1. dried amorphous SiO2 surface with strained, exposed Si and a free OH density of 1.4 nm⁻², surface O atom (bonded to Si, and to Zr of the adsorbate; 0.8 Å below the adsorbate-free surface's top heavy atom) beside reacted ZrCl4 (split into Cl3Zr (on O) and Cl (on Si)), θ = 0.69 nm⁻²: r2SCAN+rVV10 (remark: one small patch, and a learned potential made the glass; the surface is metastable, as it has a lower form; other products may be lower) O–Si bond length 1.63 Å, O–Zr(ads) bond length 1.92 Å